DFT results

amorphous InGaZnO4, Zn atom (bonded to 4 O; 3.44 Å from the defect) at interstitial H (charge -1; as a hydroxyl; nearest metals Ga at 2.2 Å, Zn at 2.4 Å, Ga at 2.4 Å, In at 2.9 Å and Ga at 3.0 Å) | LAK on r2SCAN geometries (remark: such values missed their lab check; a learned potential made the glass; metals trap two of the electrons, and in HSE06 such forms are almost never as stable as charge +1; includes a lasting rearrangement of the glass) | ⁶⁷Zn quadrupolar coupling constant C_Q -19.2 MHz
amorphous In-Ga-Zn-O (In:Ga:Zn = 1:1:4), Zn atom (bonded to 4 O at 1.95 to 2.00 Å), defect-free, quenched sample 3 | HSE06 on r2SCAN geometries (remark: such values missed their lab check; a learned potential made the glass) | ⁶⁷Zn quadrupolar coupling constant C_Q 12.6 MHz
amorphous In-Ga-Zn-O (In:Ga:Zn = 3:1:2), Zn atom (bonded to 4 O at 1.92 to 2.05 Å), defect-free, quenched sample 6 | r2SCAN with semicore states (remark: such values missed their lab check; a learned potential made the glass) | ⁶⁷Zn quadrupolar coupling constant C_Q -18.1 MHz
amorphous ternary oxide containing gallium and zinc in a mole ratio of 1 to 1, Zn atom (bonded to 4 O at 1.93 to 2.21 Å), defect-free, quenched sample 1 | LAK on r2SCAN geometries (remark: such values missed their lab check; a learned potential made the glass; the sign means little, as η is near 1) | ⁶⁷Zn quadrupolar coupling constant C_Q 29.7 MHz